Computed values

DFT (r2SCAN) run on low-density a-InGaZnO4 (ρ = 4.75 g/cm³), 24 Zn atoms, quenched structure 1, no defects (remark: such values missed their lab check; a learned potential made the glass) finished: mean absolute C_Q(⁶⁷Zn) (all sites) = 29.9 MHz, ⁶⁷Zn QCC C_Q (mean magnitude over the 4 atoms with oxygen coordination number 3) = 55.1 MHz, ⁶⁷Zn QCC C_Q (mean magnitude over the 19 atoms with oxygen coordination number 4) = 25.2 MHz